[rev-vdW-DF2//r2SCAN+rVV10] Si(100)-(2×1), with one H on each dimer atom, reaction MoO2Cl2 → MoOCl2* + O*, 1.18 nm² cell (remark: r2SCAN+rVV10 missed its lab check on barriers; a lower, reacted state exists; a spin crossing wasn't calculated; a structure isn't fully relaxed; the path was followed in a higher electronic state): reaction barrier from the adsorbed state = 1.09 eV
[LAK on r2SCAN geometries] amorphous multicomponent oxide with In, Ga and Zn cations in a mole ratio of 5:1:6, 36 Zn atoms, defect-free, quenched sample 3 (remark: such values missed their lab check; a learned potential made the glass): mean absolute ⁶⁷Zn quadrupolar coupling constant C_Q over all sites = 20.9 MHz, mean absolute ⁶⁷Zn quadrupolar coupling constant C_Q over the 29 sites coordinated by 4 O atoms = 20.6 MHz, mean absolute ⁶⁷Zn quadrupolar coupling constant C_Q over the 7 sites coordinated by 5 O atoms = 22.2 MHz
[LDA on r2SCAN+rVV10 geometries] vacuum-separated ZrO₂ (101) slab containing 3 cation planes and constructed from the tetragonal structure (space group P42/nmc), indexed on a 3.6 × 3.6 × 5.2 Å cell, with 4 × (O replaced by 2 F) on each face per 45 Å² cell (remark: not checked against measurements; it may have no barrier to the lower form; only metastable): surface formation energy (mean of both faces, relative to the crystal and free HF and H2O at 0 K) = -0.90 J m⁻², total energy referenced to the monoclinic (P21/c) bulk crystal and isolated HF and H₂O at T = 0 K = -369.4 meV per cation, oxygen-to-fluorine substitution energy of the bare film per O replaced by 2 F (reactant HF, byproduct H₂O, negative if favorable) = -1.634 eV, size of the vacuum-level shift from one face to the other = 0.00 eV
[CCSD(T)//ωB97X-D3(BJ)] NiO + F channel of gas-phase NiOF dissociation (remark: not checked against measurements; some of this molecule's thresholds have a large triples correction): ΔE_diss(0 K) = 4.57 eV
[r²SCAN] bcc W Σ5 (210)[001] symmetrical tilt grain boundary with N impurity, one solute atom per 0.90 nm² (remark: only its sign was checked against measurements): free-surface minus interface segregation energy per solute atom (Rice-Wang, negative = embrittling), with the solute at its as-cleaved surface site = -0.88 eV, change in the Griffith work of interfacial separation due to the solute (solute left at the site where cleavage finds it) = -0.16 J m⁻²
[one-shot HSE06 on r2SCAN+rVV10 orbitals and geometries] unsupported (001) nanosheet comprising 6 cationic layers of orthorhombic Pca21-HfO₂, polar axis c, at -3% biaxial strain, with 1 × (OH⁻ added on the positive face and H⁺ added on the negative face) per 25 Å² cell (remark: not checked against measurements; sensitive to the arrangement of H; the k-mesh can miss a band edge): IE (positive polar face) = 6.91 eV, ionization potential of the negatively polarized surface = 7.49 eV, Eea (positively polarised face) = 2.29 eV, electron affinity of the negative polar surface = 2.87 eV, calculated energy band gap (counting any surface states) = 4.62 eV
[HSE06] alpha-alumina (space group R-3c), C replacing Al (CAl), charge 0, spin 1/2, about C3 symmetry, nucleus: O with 1 C at 1.40 Å and 3 Al at 1.95 to 2.19 Å, 1.4 Å from the atom with the most spin, mean of 3 alike: principal component of A(¹⁷O) with the smallest absolute value = -21.1 MHz, ¹⁷O A-tensor eigenvalue of intermediate magnitude = -23.9 MHz, largest-magnitude principal value of the ¹⁷O hyperfine tensor = -57.9 MHz, core spin-polarisation contribution to A_iso(¹⁷O) = 6.19 MHz
[ωB97X-D3(BJ)] gaseous GaCl2(OSiMe3), name: dichloro(trimethylsiloxo)gallium: energy of zero-point vibrations = 3.236 eV